Simulation summary

Compound; Symmetry; Case; Method; Remark; Formation energy [eV/atom]
orthorhombic ZrRuP; -; -; PBEsol; -; -1.22
W₄Cr; #166; -; PET-OMat-S (machine-learned potential); -; 0.06
InGaAl₂Sb₄; #8; -; LDA; doubtful: it includes the strain energy of another functional's geometry; -0.15
ordered GeS₀.₅Se₀.₅; #26; -; SCAN; doubtful: it includes the strain energy of another functional's geometry; -0.22
BiSbSeTe₂; #12; 2D sheet, layer number N = 1; PBE+D3(BJ); -; -0.16
InGaAlAs₃; #8; -; PBE; -; -0.35
AgCu₆; #12; -; LDA; doubtful: it includes the strain energy of another functional's geometry; 0.08
GaB5As6; Cm; -; PET-OMat-S (machine-learned potential); -; 0.06